{"formula": "Ge18S18AsSe17", "case": "freestanding sheet", "xc": "r2SCAN-L", "density of states within about 0.4 eV of the Fermi level [states/eV per atom]": 0.225}
{"formula": "YPS", "sg": "Pnma, no. 62", "case": "Sr at the Y position (Sr_Y) (site 2 of 2), 1 in 16", "xc": "r2SCAN meta-GGA", "remark": "doubtful", "net spin moment of the cell [μB]": 0.000, "largest spin moment on one atom [μB]": 0.000}
{"formula": "Pd8ON15", "sg": "R-3, no. 148", "case": "close pair", "xc": "r2SCAN meta-GGA", "remark": "doubtful", "interaction energy of the pair (negative for attraction) [eV]": -0.179}
{"formula": "TaWV2S8", "sg": "Pmm2, no. 25", "xc": "r2SCAN+rVV10", "density of states within about 0.4 eV of the Fermi level [states/eV per atom]": 0.275, "spin polarisation near the Fermi level [%]": -26.70, "largest spin moment on one atom [μB]": 1.255}
{"formula": "ordered Sc0.25In0.25Al0.5N", "sg": "R-3m, no. 166", "xc": "r2SCAN meta-GGA", "energy of formation [eV/atom]": -1.13}
{"formula": "HfAu2Zn", "sg": "Fm-3m, no. 225", "xc": "r2SCAN+SOC", "density of states within about 0.2 eV of the Fermi level [states/eV per atom]": 0.399, "mean Fermi velocity [10⁵ m/s]": 7.407}
{"formula": "HfTaGe", "sg": "I4/mmm, no. 139", "case": "Si at the Ge position (Si_Ge), 1 in 10", "xc": "HSE06 hybrid DFT", "density of states within about 0.4 eV of the Fermi level [states/eV per atom]": 0.339}
{"formula": "Hg3Zn3Se4Te2", "sg": "Cm, no. 8", "case": "neutral interstitial Zn (Zn_i), 36-atom cell", "xc": "HSE12", "remark": "doubtful: the step to a band edge, which was taken from another method's bands, may not hold here", "calculated widest gap near the Fermi level [eV]": 1.083, "calculated gap between filled and empty levels [eV]": 1.083}
{"formula": "HfTaNbC3", "sg": "P3m1", "xc": "DFT (PBEsol)", "density of states within about 0.4 eV of the Fermi level [states/eV per atom]": 0.409}
{"formula": "YbPtGe(010) slab", "sg": "Pnma, no. 62", "case": "6.5 Å film", "xc": "HSE06 hybrid DFT", "density of states within about 0.2 eV of the Fermi level [states/eV per atom]": 0.601}
{"formula": "U2Fe2Sn(100) slab", "sg": "P4/mbm, no. 127", "case": "3.6 Å film", "xc": "vdW-DF-cx+SOC", "density of states within about 0.2 eV of the Fermi level [states/eV per atom]": 2.145, "largest spin moment on one atom [μB]": 1.720, "largest orbital moment on one atom, in size [μB]": 1.696}
{"formula": "PbCdZn2Se4", "sg": "I-4, no. 82", "xc": "DFT (PBEsol)", "elastic Debye temperature [K]": 130.6}
{"formula": "Cs2PdAuO4", "sg": "Amm2, no. 38", "xc": "SevenNet-l3i5 (machine-learned potential)", "lowest optical phonon at the zone centre (negative if imaginary) [cm⁻¹]": 46.12}
{"formula": "Ca2CdI6", "sg": "C2/m", "case": "neutral Ca vacancy, 27-atom cell", "xc": "r2SCAN0", "calculated widest gap near the Fermi level [eV]": 2.216, "calculated gap between filled and empty levels [eV]": 2.023, "net spin moment of the cell [μB]": 2, "largest spin moment on one atom [μB]": 0.388}
{"formula": "Hf5Mo5Ge6", "sg": "P321, no. 150", "case": "neutral Hf vacancy (V_Hf) (15-fold site), 32-atom cell, from the pure elements", "xc": "OFR2", "remark": "doubtful: it includes the strain energy of another functional's geometry", "defect formation energy [eV]": 2.54}
{"formula": "MgRh3In2(10-10) slab", "sg": "P-3m1, no. 164", "case": "7.7 Å film", "xc": "r2SCAN+SOC", "density of states within about 0.2 eV of the Fermi level [states/eV per atom]": 0.424}
{"formula": "YTi2Co3", "sg": "P4/mmm, no. 123", "xc": "r2SCAN meta-GGA", "energy of formation [eV/atom]": -0.20}
{"formula": "Ti2WCo3Ge3", "sg": "Amm2", "case": "(010) surface, 5.2 Å film", "xc": "HSE06 hybrid DFT", "calculated band gap [eV]": 0.00}
{"formula": "CaLa4Te5(110) slab", "sg": "I4/mmm, no. 139", "case": "12.7 Å film", "xc": "HISS", "density of states within about 0.2 eV of the Fermi level [states/eV per atom]": 0.440}
{"formula": "BiAs3S6", "sg": "P2_1/m, no. 11", "case": "freestanding sheet, 1 layer", "xc": "PET-OMAD-S+D3(BJ) (machine-learned potential)", "energy of formation [eV/atom]": -0.19}
{"formula": "Ta2WS5Se", "sg": "Cm, no. 8", "case": "P at the S position (P_S) (site 3 of 3), 1 in 20", "xc": "HSE06+D3(BJ)", "density of states within about 0.4 eV of the Fermi level [states/eV per atom]": 0.324}
{"formula": "ZrCu2Zn(110) slab", "sg": "Fm-3m, no. 225", "case": "4.3 Å film", "xc": "HSE12s", "remark": "doubtful", "density of states within about 0.2 eV of the Fermi level [states/eV per atom]": 0.423}
{"formula": "Ti5Zn4Al(110) slab", "sg": "P4/mmm, no. 123", "case": "7.9 Å film", "xc": "r2SCAN meta-GGA", "work function [eV]": 3.88}
{"formula": "Y3PS2", "sg": "P-3m1", "case": "(11-20) surface, 7.8 Å film", "xc": "r2SCAN meta-GGA", "density of states within about 0.2 eV of the Fermi level [states/eV per atom]": 0.506}